Simulation summary

Compound	Space group	Functional	Formation energy [eV per atom]
orthorhombic NbWMo4	Cmm2	HSE06 hybrid DFT	-0.03